## B1 BeO
DD-PBE0 on r2SCAN+rVV10 geometries results
remark: the rock-salt cell is probably only metastable; the structure is a saddle, not a minimum
calculated energy gap: 11.3 eV
experiment: BeO (P63mc): band gap = 10.6 eV

## hydroxylated monoclinic HfO2(-111) surface (2.3 terminal OH/nm², 2.3 bridging OH/nm²), surface O atom (bonded to 2 Hf, and to Mo of the adsorbate; 0.5 Å below the adsorbate-free surface's top heavy atom) beside intact adsorbed MoOCl4, coverage 0.76 per nm²
HSE06 ΔSCF on r2SCAN+rVV10 geometries results
remark: its lab check passed, but had no case like this; partly dissociated, with a bond stretched by over 18%; a bond of the surface opens
binding energy Eb of the oxygen 1s level with respect to the vacuum level of the surface without adsorbates (calibrated to one measured line): 536.27 eV
XPS chemical shift of O 1s from the substrate component: 1.07 eV

## Ti(0001) with 5.1 Cl/nm² on the terrace, etch step *TiCl2 + *Cl → TiCl3(g) (the Ti is an adatom, and takes Cl from the terrace), 1.19 nm² cell
RPBE//r2SCAN+rVV10 results
remark: not checked against measurements; its electronic state is in doubt; r2SCAN+rVV10's magnetism here may be an artefact; the product is barely a minimum
surface reaction energy before product desorption: 0.29 eV

## SiH3SiH2 adsorbed on Si-terminated NbSi2(10-12)
rev-vdW-DF2 results
remark: this method missed its lab check; some starts fell apart, so it may be short-lived
formation energy with SiH4(g) and H2(g) as reference states: -1.43 eV

## zincblende BP, Mo atom occupying a B lattice site, charge -1, no free-carrier scattering, 1e20 defects/cm³
PBEsol (partly with r2SCAN force constants) + T-matrix and Boltzmann transport results
remark: the same calculation in r2SCAN missed its lab check on dopants that give free carriers; from a small supercell, whose images affect the defect strongly
lattice thermal conductivity κL at 300 K for a boundary mean free path of 20 nm: 24.9 W/(m·K)
lattice thermal conductivity κL at 300 K for a boundary mean free path of 100 nm: 52.0 W/(m·K)
lattice thermal conductivity κL at 300 K for a boundary mean free path of 1000 nm: 81.3 W/(m·K)

## V(O)H2 → V(O)H + H (gas phase)
r2SCAN-D4//ωB97X-D3(BJ) results
remark: not checked against measurements
bond dissociation energy (BDE) at 0 K: 2.58 eV

## NH3* + Cl* → NH2* + HCl* on Rh(111) predosed to 6.0 Cl per nm², 1.01 nm² cell
harmonic transition-state theory on rev-vdW-DF2 results
remark: this method missed its lab check on clean surfaces' barriers
log10 k_fwd (s⁻¹ per site, unit coverages) at 200 °C: -7.0
log10 k_fwd (s⁻¹ per site, unit coverages) at 300 °C: -3.7
log10 k_fwd (s⁻¹ per site, unit coverages) at 400 °C: -1.3
log10(k_rev/s⁻¹) at 300 °C, per site at unit coverages: 7.7

## an extra Rh atom in amorphous HfO2, charge -1, mean over cells' lowest sites
r²SCAN results
remark: this method missed its lab check; a learned potential made the glass
distance from Rh to its nearest neighbor: 2.04 Å

## hexagonal Ba3Ga2Al3 (space group P63/mmc), r2SCAN structure
LAK + Boltzmann transport with a constant mean free path results
remark: the same calculation in r2SCAN missed its lab check
single-band carrier concentration at 295 K from the absolute value of the mean RH: 0.778 ×10²² cm⁻³
Hall mobility μH at 295 K per nanometer of mean free path: 2.56 cm2/V·s

## Mg-Ti co-doped wurtzite Al0.67Sc0.33N with 8.33% Mg and 8.33% Ti on the cation sites, stress-free, one quasi-random Al24Sc16Ti4Mg4N48 cell, single domain
GGA-PBEsol results
remark: not checked against measurements
elastic tensor component C11: 276 GPa
elastic tensor component C12: 159 GPa
elastic tensor component C13: 137 GPa
elastic tensor component C33: 98 GPa
elastic tensor component C44: 109 GPa

## amorphous InGaZnO4 of low density (5.24 g/cm³), O atom (bonded to 1 In and 2 Ga at 1.82 to 2.15 Å), defect-free, quenched sample 6
LAK on r2SCAN geometries results
remark: such values missed their lab check; a learned potential made the glass
electric quadrupole coupling constant C_Q of the O-17 nucleus: 5.11 MHz

## GaN (P63mc) with Be on 2.08% of the Ga sites (9.2×10²⁰ cm⁻³), periodic array of neutral dopants, at the undoped r2SCAN lattice, no spin-orbit coupling
r²SCAN results
remark: the same calculation in HSE06 missed its lab check
hole optical effective mass along c from the rigid bands of the pristine host at equal carrier density: 1.48 m0
optical (conductivity) effective mass of holes normal to the c axis (undoped host, RBA, same carrier density): 1.44 m0

## gas-phase reaction Pt(CO)4 → Pt(CO)3 + CO
PBE0-D3(BJ) results
remark: not checked against measurements
bond-breaking enthalpy at 298 K: 63.1 kJ/mol
entropy of reaction, ΔS_rxn (T = 298 K, P = 1 bar): 155 J/(mol K)

## electron-impact cracking of CrBr2 gas to CrBr⁺ + Br + 2e⁻
ωB97M-V//ωB97X-D3(BJ) results
remark: not checked against measurements
thermochemical onset at 0 K: 11.25 eV

## amorphous SiO2 with 4.1 OH/nm², reaction OH* + HexSH → C6H13S* + H2O (HexSH = hexanethiol), 1.45 nm² cell
ωB97M-V//r2SCAN+rVV10 results
remark: r2SCAN+rVV10 missed its lab check on barriers; one patch of a glass that a learned potential made; the slab has a lower form
energy barrier with respect to the adsorbed state: 1.59 eV
transition-state energy relative to the separated reactants: 0.54 eV

## the reaction WHCl4* + H* → WCl4* + H2* on W(110)
RPBE//rev-vdW-DF2 results
remark: only an estimate, as no saddle converged
activation energy Ea (reference: reactants adsorbed separately): 1.47 eV

## the gas-phase reaction BiH2(tBu) → BiH + isobutane
CCSD(T)//PBE0-D3(BJ) results
remark: not checked against measurements; the products need a change of spin
one-step enthalpic barrier at 298 K: 143.3 kJ/mol

## adsorbate reaction HI* + O* ⟶ OH* + I* on the (0001) surface of ruthenium
harmonic transition-state theory on optB88-vdW//rev-vdW-DF2 results
remark: the same calculation in rev-vdW-DF2 missed its lab check on barriers
log10 k_fwd (s⁻¹ per site, unit coverages) at 200 °C: 12.2
log10 k_fwd (s⁻¹ per site, unit coverages) at 300 °C: 12.2
log10 k_fwd (s⁻¹ per site, unit coverages) at 400 °C: 12.2
log10(k_rev/s⁻¹) at 300 °C, per site at unit coverages: -0.5

## stepped Cu(100) with a single Cu adatom and a close-packed step having Ni at every second edge position
GGA-PBEsol results
remark: the added element's arrangement is assumed
step attachment energy at the ascending step edge, relative to the terrace (negative if bound to the step): -0.533 eV

## hexagonal TiAs (space group P63/mmc), r2SCAN structure
r2SCAN + spin-orbit coupling results
average Fermi velocity: 3.22 ×10⁵ m/s

## F-covered TiN(100) at a coverage of 22.4 F atoms/nm², starting from the clean surface, 0.71 nm² cell
r2SCAN+rVV10 results
remark: a rebuilt layer, which a real surface needn't reach; from a provisional projection; the slab may be too thin
back-bond strength as mean ICOHP before modification, Ti–N bonds that stay intact at surface Ti bonding to 1 added F: -3.36 eV
back-bond strength as mean ICOHP after modification, intact Ti–N bonds of surface Ti bonded to 1 added F: -3.49 eV

## gaseous ScCl2(PH3), name: dichloro(phosphine)scandium
ωB97M-V//ωB97X-D3(BJ) results
remark: not checked against measurements; a ground state's spin is unsure
EA_adiab: 0.66 eV

## hexagonal Re (space group P63/mmc), γ-line for a rigid shift of 1/3[-12-10] on the (10-10) plane, under 2% compressive biaxial strain in the plane
LDA on r2SCAN geometries results
remark: not checked against measurements
unstable stacking energy, atoms relaxed only perpendicular to the fault plane: 809 mJ/m²

## gas-phase reaction Al(CH3)3 + Si(OH)(NH2)3 → Al(OSi(NH2)3)(CH3)2 + CH4, second reactant: a molecular model of a silanol on nitride; surface modeled: silicon nitride
ωB97X-D3(BJ) results
internuclear separation of the reacting Al–C bond in the first reactant: 1.96 Å
Mayer bond order of the reacting Al-C bond in the first reactant: 1.05
Hirshfeld charge of Al in the first reactant: 0.59 e
separation between the H and O atoms of the second reactant's reacting bond: 0.96 Å
H-O Mayer BO (reacting bond, reactant 2): 0.94